DFT results

monoclinic Hf4TeSe3 [C2, #5] | DFT-r2SCAN | formation enthalpy -1.1 eV per atom
tetragonal AuAgIn4 [P4/mmm, #123] | DFT-HSE06 (remark: doubtful: it includes the strain energy of another functional's geometry) | formation enthalpy -0.2 eV per atom
tetragonal Y4InS3 [I4/mmm, #139] | DFT-r2SCAN | formation enthalpy -1.8 eV per atom
tetragonal Hf3Ge2 [P4/mbm, #127] | SevenNet-l3i5 (machine-learned potential) | formation enthalpy -0.7 eV per atom
trigonal WInO4 [P-3m1, #164] | DFT-HSE06 | formation enthalpy -1.9 eV per atom
cubic SrPd4Ag [F-43m, #216] | OFR2 (remark: doubtful: it includes the strain energy of another functional's geometry) | formation enthalpy -0.3 eV per atom
monoclinic MoVS4 [Cm, #8] | SCAN+rVV10 | formation enthalpy -1.0 eV per atom
trigonal La2PbI2 [P-3m1, #164], ultrathin sheet, thickness 1 layer | r²SCAN+rVV10 | formation enthalpy -1.5 eV per atom